Q: What does r2SCAN meta-GGA give for monoclinic KAlP2S7 (C2, No. 5)?
A: The CBM effective mass is 1.30 m_0.

Task: estimate the r2SCAN meta-GGA result for tetragonal Ca2ScAg2 (P4/mbm, No. 127).
Answer: electric field gradient (EFG) Vzz at calcium nuclei -1.36 ×10²¹ V/m², Ca quadrupolar asymmetry parameter ηQ 0.46, size of the Ca NMR quadrupolar coupling CQ 1.34 MHz, highest NQR transition frequency for Ca 0.281 MHz, electric field gradient (EFG) Vzz at scandium nuclei 1.73 ×10²¹ V/m² and Sc quadrupolar asymmetry parameter ηQ 0.00

Q: What does r2SCAN+U+rVV10 give for monoclinic CoIF2 (C2/m, No. 12)?
A: The magnitude of the spin contribution to the cobalt magnetic moment in the presence of SOC is 2.63 μB.

Q: What does r2SCAN meta-GGA give for orthorhombic TaNbW (Cmcm, No. 63)?
A: The R(450 nm) is 53 %, the R(550 nm) is 54 %, the R(633 nm) is 55 % and the R(650 nm) is 55 %.

Task: estimate the r2SCAN meta-GGA result for monoclinic Zr2Ir2Ga (C2/c, No. 15).
Answer: L* 77, color coordinate a* 3, CIELAB b* 1 and chroma in the CIE L*a*b* colour space 3

Task: estimate the r2SCAN shifted to the HSE06 gap result for monoclinic AgZnF4 (P2_1/c, No. 14).
Answer: photon energy at which the direct absorption coefficient reaches 1 μm⁻¹ 2.78 eV, computed absorption edge offset above Eg 0.07 eV, photon energy at which the direct absorption coefficient reaches 10 μm⁻¹ 2.91 eV, linear absorption coefficient (direct transitions, 589 nm) 0.00 per μm and photovoltaic efficiency limit of a 0.5 μm film from direct optical transitions 7.2 %

Q: What does r2SCAN+rVV10 give for AgSbS2 (P21/m)?
A: The electric field gradient (EFG) Vzz at silver nuclei is -16.5 ×10²¹ V/m², the Ag quadrupolar asymmetry parameter ηQ is 0.01, the electric field gradient (EFG) Vzz at antimony nuclei is -21.6 ×10²¹ V/m², the Sb quadrupolar asymmetry parameter ηQ is 0.15, the size of the Sb NMR quadrupolar coupling CQ is 284 MHz and the highest NQR transition frequency for Sb is 84.8 MHz.

Q: What does r2SCAN+rVV10 give for Cs3Mg2PuCl9 (P-3m1)?
A: The minimum magnesium–chlorine bond distance d_min is 2.49 Å, the minimum plutonium–chlorine bond distance d_min is 2.80 Å and the minimum cesium–chlorine bond distance d_min is 3.65 Å.

Task: estimate the r2SCAN meta-GGA result for Ti3VNi2 (Pmma).
Answer: size of the Ni NMR quadrupolar coupling CQ 5.47 MHz and highest NQR transition frequency for Ni 2.82 MHz

Task: estimate the r2SCAN meta-GGA result for monoclinic Ca3PtGe3 (C2/m, No. 12).
Answer: bare plasma frequency ωpl 3.01 eV, root-mean-square Fermi velocity 5.44 ×10⁵ m/s, resistivity–mean free path product (ρλ) 30.9 ×10⁻¹⁶ Ω m², minimum plasma frequency 1.97 eV, maximum plasma energy ħω_p 4.20 eV and resistivity scaling figure of merit ρλ for the best axis 17.1 ×10⁻¹⁶ Ω m²

Q: What does r2SCAN meta-GGA give for tetragonal MoIr3Al2 (P4/mmm, No. 123)?
A: The L* is 80, the color coordinate a* is -2, the CIELAB b* is 5 and the chroma in the CIE L*a*b* colour space is 6.

Task: estimate the r2SCAN meta-GGA result for tetragonal LiCuInF6 (P4_2nm, No. 102).
Answer: CBM effective mass 45.00 m_0